Calculated properties

crystal  space group  functional  remark  formation enthalpy [eV/atom]
Zr3TiP2S4  Pm  rVV10  -  -1.46
ordered Mg0.75Zn0.25S  R-3m, rhombohedral  PBEsol  -  -1.25
Al2TeSe4  I4/m, tetragonal  LDA  -  -0.63
Ba4SeSH4  Cmmm  vdW-DF3-opt2  -  -1.20
ordered Mg0.25Cd0.25Zn0.5Se0.5S0.5  C2, monoclinic  WC  doubtful: it includes the strain energy of another functional's geometry  -0.84
Ca3Sn2Cu2As4 (calcium tin copper arsenide)  P-3m1, trigonal  r²SCAN  -  -0.79
Mg2SiSe4  I-42m, tetragonal  HSE06  -  -1.02
V3MoN4 (vanadium molybdenum nitride)  P-6m2, hexagonal  HSE06  -  -1.09
ilmenite-type ZnSnO3  -  HSE06  -  -1.60
IrCuAl2 intermetallic  Cmme, orthorhombic  r2SCAN+D3(BJ)  -  -0.73
Bi3SbSe6  Pm  PET-MAD-S 1.6+D3(BJ) (machine-learned potential)  -  -0.41
ordered Ge0.75Sn0.25Se0.25Te0.75  P4/mmm, tetragonal  SCAN  doubtful: it includes the strain energy of another functional's geometry  -0.06
SrCdNBr  R-3m, rhombohedral  PET-MAD-S 1.6+D3(BJ) (machine-learned potential)  -  -1.00
YZrAl4  F-43m  AM05  -  -0.53
SrIrF6 (strontium iridium fluoride)  R-3, rhombohedral  HSE06  -  -2.59
La2Bi intermetallic  I4/mmm, tetragonal  r²SCAN  -  -0.91
Mg2PbSiAs4  I-4  PBEsol  -  -0.19
HgPb2I3Cl  Cm  HSE06  doubtful: it relaxed to a cell whose proportions differ from the given one's by over 8%  -0.76
Mg6Pd2Zn  P-3m1  PET-MAD-S 1.6 (machine-learned potential)  -  -0.35
Na2CdSiS3Te  Cm, monoclinic  PBEsol  -  -0.77
ZrW2AlC2 (zirconium tungsten aluminum carbide)  P6_3/mmc, hexagonal  BEEF-vdW  -  -0.35
Ag3Au3H4F2  Cm, monoclinic  r²SCAN  -  -0.26
ordered In0.25Ga0.25Al0.5Sb  P-4m2, tetragonal  PBEsol+D3  -  -0.09
ordered Ti0.5Hf0.5S1.5Se0.5  P3m1, trigonal  rVV10  -  -1.47